Calculated properties

At the HSE06 hybrid DFT level, a S-for-Br substitution in Rb$_2$SeBr$_4$ (I4/mmm, #139) (1-in-16 replacement) shows a lattice parameter a of 7.823 Å, a length of lattice vector c of 9.183 Å, an average distance from the dopant site to its nearest neighbor of 2.091 Å and a per-atom volume change ΔV/V$_0$ of 0.534 %.
According to GGA-PBEsol, the (100) surface of URh2Ge2 (P4/nmm) (4.1 Å film) (remark: not the ground state) has a surface energy σ of 1.36 J/m^2.
At the r2SCAN+SOC level, a neutral native Hf interstitial in HfZr$_2$Pd (P4/mmm, #123) (supercell size: 32 atoms, reference: pure elements) (remark: doubtful: it includes the strain energy of another functional's geometry) shows a formation energy E$_f$ of 3.94 eV.
At the BEEF-vdW level, the (311) surface of Pt (7.1 Å thin film) shows a surface energy σ of 1.85 J/m^2. Experiment gives Pt (Fm-3m) a mean surface energy of 2.28 J/m² (polycrystal).
According to r2SCAN+D3(BJ), a two-dimensional crystal of HfPt$_2$S$_3$Se$_3$ (Cm, #8) (3-layer) (remark: doubtful) has an EA of 5.29 eV.
At the r2SCAN meta-GGA level, TaNb$_4$Fe (C2/m, #12) shows a ν$_H$ of 0.380, a polycrystalline longitudinal sound velocity of 4.811 km/s, a transverse sound velocity v$_t$ of the polycrystalline aggregate of 2.114 km/s and a Debye temperature Θ$_D$ from the average sound velocity of 276.5 K.
According to r2SCAN+D4, the (100) surface of RaZnPF (P4/nmm) (8.3 Å film) has an EA of 2.26 eV.
At the r2SCAN meta-GGA level, Ga substituting for Ge in Mn4Fe2GeSi (P-4m2) (1 in 4) (remark: doubtful: the run may have ended in a false, metastable or unconverged electronic or spin state) shows a N(E) within ~0.4 eV of E$_F$ of 0.650 states/eV per atom, a spin polarization near E$_F$ of -4.77 %, a total magnetization of the cell of 63.03 Bohr magnetons and a largest local magnetic moment (spin contribution) of 3.405 Bohr magnetons.
According to r2SCAN meta-GGA, a neutral Nb antisite on the Pd site in NbPd$_2$Al (P4/mmm, #123) (supercell size: 32 atoms, reference: pure elements) has a formation energy E$_f$ of 1.56 eV.
According to HSE06 hybrid DFT, NbAlC (P4/nmm) has a N(E) within ~0.4 eV of E$_F$ of 0.380 states/eV per atom.
At the r2SCAN meta-GGA level, BaZn$_2$AlGe (C2, #5) shows a N(E) within ~0.4 eV of E$_F$ of 0.287 states/eV per atom.
According to HISS, La$_2$InGe (Amm2, #38) has a calculated bandgap of 0.00 eV.
According to r2SCAN meta-GGA, a Rh-for-Co substitution in Zr$_4$CoP (P4/mcc, #124) (1-in-4 replacement) has a lattice parameter a of 6.408 Å, a length of lattice vector c of 5.471 Å, an average distance from the dopant site to its 10 nearest neighbors of 2.763 Å and a per-atom volume change ΔV/V$_0$ of 0.988 %.
At the r2SCAN meta-GGA level, the (0001) surface of Pd$_3$Cu (P6$_3$/mmc, #194) (4.4 Å thin film) (remark: doubtful) shows a N(E) within ~0.2 eV of E$_F$ of 1.220 states/eV per atom.
According to HSE03, ordered Zr$_{0.5}$Ti$_{0.5}$Se$_2$ (P2/m, #10) (remark: doubtful: the average over energy may be far from the value at the Fermi level itself, and can even change the other way) has a N(E) within ~0.4 eV of E$_F$ of 0.081 states/eV per atom.
At the SevenNet-l3i5 (machine-learned potential) level, a Si-for-Al substitution (next to 7 Al, 3 Ir and 1 V) in VIr$_2$Al$_8$ (Immm, #71) (1-in-32 replacement) shows an energy of substitution of 0.36 eV.